[r2SCAN] HgS2O7 in P21/c, (001) surface: surface energy = 0.21 J/m²
[HSE06] O8 Pb1 Sr6 in No. 225: calculated least direct gap = 3.14 eV, calculated band gap with spin-orbit coupling = 3.02 eV, density = 5.41 g/cm³, energy above competing phases = 6 meV/atom
[r2SCAN] N6 Si2 Sr5 in No. 15: formation energy = -1.20 eV per atom
[r2SCAN] Sc2AsS in R-3m, interstitial O: binding energy of one added O atom = 3.20 eV, volume that one added O atom takes up = 13.2 Å³, change of the cell's net moment with one O atom added = 0.00 μB
[r2SCAN] cubic PbZrO3(211) surface in No. 221 (remark: perhaps lowered by a distortion): surface energy = 0.91 J/m²
[HSE06] Zn4O(AsO4)2 in P21/c: calculated least direct gap = 3.81 eV
[r2SCANh] O16 Sn7 W1 in No. 71: volume = 11.9 Å³ per atom
[r2SCAN] Cu2 Y2 Zn1 in No. 71 (remark: the magnetic order is undecided): largest atomic moment = 0.07 μB, magnetisation = 0.04 T, size of the spin polarisation at Fermi level = 27 %, lead of parallel spins over the best other order = 2 meV per magnetic atom
[r2SCAN] Hf5 N5 Zr1 in No. 12, interstitial C atom: binding energy of one added C atom = 2.36 eV, volume that one added C atom takes up = 2.0 Å³, change of the cell's net moment with one C atom added = 0.00 μB
[r2SCAN] CaNi2Zn3 in P6/mmm: volume = 15.4 Å³ per atom
[r2SCAN+rVV10] As4 Se8 Si1 in No. 81: bulk modulus = 18 GPa
[r2SCAN] In1 Mg3 Rh1(001) surface in No. 63: work function = 3.61 eV
[r2SCAN] SmAuIn in P-62m: density = 10.83 g/cm³, energy above competing phases = -64 meV/atom, states at Fermi level = 0.41 per eV per atom
[r2SCAN+rVV10] Zr3Al2 in P42/mnm: density = 5.35 g/cm³, energy above competing phases = 41 meV/atom, cohesive energy = 5.53 eV/atom, states at Fermi level = 0.96 per eV per atom [experiment: density 5.34 g/cm³ (X-ray density)]
[PET-MAD corrected by r2SCAN, by classical dynamics] Ge3 Pt2 in No. 62, temperature: 1200: mean linear thermal expansion from 300 K to 1200 K in dynamics under a potential corrected by DFT = 13.3 10⁻⁶/K
[r2SCAN] Pt13B2 in P-1, (-112) surface: work function = 5.35 eV